DFT results

Compound, Space group, Case, Functional, Remark, Result
Fe4Ir3, "I4/mmm, #139", -, PBEsol+DMFT, -, largest lasting moment of a d shell in the paramagnet 1.976 μB; largest instantaneous moment of a d shell 2.434 μB
Co2B (dicobalt boride), "I4/mcm, #140", "(100) facet, film 4.9 angstroms in thickness", HSE06, doubtful: it includes the strain energy of another functional's geometry, surface energy 2.5 J/m²
HgZn5Se6, "P1, #1", -, PET-OMat-S+D3(BJ) (machine-learned potential), -, formation energy -0.5 eV per atom
AsSBr, "P21/m, #11", -, rVV10, without LO-TO splitting, highest zone-center phonon 310 cm⁻¹